DFT results

1. clean ruthenium (0001) surface, reaction [C6H5N]H* + SiH(NMe2)3 → [C6H5N]SiH(NMe2)2* + HNMe2 (SiH(NMe2)3 = tris(dimethylamino)silane) at a full inhibitor layer of aniline (bound by aniline → C6H6N* + ½ H2; 1.9 per nm²), A = 1.57 nm² per cell: r²SCAN+rVV10 (remark: not checked against measurements; other bonds change too) ΔE_rxn (separated reactants → adsorbed products) -2.24 eV, overall reaction energy, separated reactants to separated products -1.78 eV